Compound  Symmetry  Method  Calculated energy band gap [eV]
Pt3IrSi2  #8  r²SCAN+rVV10  0.00